First-principles data

Q: What does PET-OMAD-S (machine-learned potential) give for BaCaSb4 (Pm)?
A: The E_f is -0.70 eV atom⁻¹.

Task: estimate the LDA result for tetragonal Pb2SSe (P4/mmm).
Answer: E_f -0.56 eV atom⁻¹

Task: estimate the r2SCAN result for hexagonal HfZrRe2Si2 (P-62m) (remark: doubtful: it includes the strain energy of another functional's geometry).
Answer: E_f -0.85 eV atom⁻¹

Task: estimate the PBE result for cubic AgAu2Sn (F-43m).
Answer: E_f -0.03 eV atom⁻¹

Task: estimate the r2SCAN result for cubic LiAgAuSn (F-43m).
Answer: E_f -0.26 eV atom⁻¹

Q: What does PBE give for trigonal Cd3Zn3TeS2Se3 (P31m)?
A: The E_f is -0.62 eV atom⁻¹.

Task: estimate the PBE+D3(BJ) result for tetragonal KH2N (P4_2/ncm).
Answer: E_f -0.42 eV atom⁻¹
Experimentally, KH2N (P21/m) has a formation enthalpy of -28.25 kcal/mol, or -0.3063 eV/atom (298 K).

Task: estimate the rev-vdW-DF2 result for tetragonal In2Te5 (diindium pentatelluride) (I4/m).
Answer: E_f -0.21 eV atom⁻¹
Measurements on In2Te5 (phase not stated) find a formation enthalpy of -175.3 kJ/mol (298.15 K).

Task: estimate the LDA result for monoclinic Sb4S3Se3 (P2/m).
Answer: E_f -0.32 eV atom⁻¹

Task: estimate the LDA result for orthorhombic V2WMoSi8 (Cmm2).
Answer: E_f -0.52 eV atom⁻¹

Task: estimate the PBE result for rhombohedral InGaPAs (R3m) (remark: doubtful: it includes the strain energy of another functional's geometry).
Answer: E_f -0.25 eV atom⁻¹

Task: estimate the PBE result for tetragonal Mn6AuGaC2 (P4/mmm).
Answer: E_f -0.11 eV atom⁻¹

Q: What does RPBE give for hexagonal TiAs (titanium arsenide) (P6_3/mmc) (remark: doubtful: it includes the strain energy of another functional's geometry)?
A: The E_f is -0.87 eV atom⁻¹.

Q: What does MACE-MPA-0 (machine-learned potential) give for trigonal CuIn (P3m1)?
A: The E_f is 0.20 eV atom⁻¹.

Task: estimate the PET-MAD-S 1.6 (machine-learned potential) result for LuIn2Ga (P4/mmm).
Answer: E_f -0.43 eV atom⁻¹

Q: What does PET-OMat-S (machine-learned potential) give for monoclinic In3BN4 (Pm)?
A: The E_f is 0.06 eV atom⁻¹.

Q: What does MACE-MPA-0+D3(BJ) (machine-learned potential) give for ScNbO4 (P-4m2)?
A: The E_f is -3.10 eV atom⁻¹.

Task: estimate the r2SCAN+rVV10+SOC result for trigonal WSn3Se8 (P-3m1) (remark: doubtful: it includes the strain energy of another functional's geometry).
Answer: E_f -0.32 eV atom⁻¹

Q: What does r2SCAN give for tetragonal Ga4Al3As6P (I-4m2) (remark: doubtful: it includes the strain energy of another functional's geometry)?
A: The E_f is -0.54 eV atom⁻¹.

Q: What does PBE give for Ti2Ni2InP (R3m)?
A: The E_f is -0.54 eV atom⁻¹.

Q: What does PBEsol give for cubic LiRh2Sn (Fm-3m)?
A: The E_f is -0.56 eV atom⁻¹.

Q: What does PET-OMAD-S (machine-learned potential) give for hexagonal PdSe (palladium(II) selenide) (P6_3mc)?
A: The E_f is -0.08 eV atom⁻¹.

Task: estimate the PBE result for monoclinic ZrNbMo2N4 (P2/m) (remark: doubtful: it includes the strain energy of another functional's geometry).
Answer: E_f -0.76 eV atom⁻¹

Q: What does optB88-vdW give for HfSTe (P-6m2) (remark: doubtful: it includes the strain energy of another functional's geometry)?
A: The E_f is -1.09 eV atom⁻¹.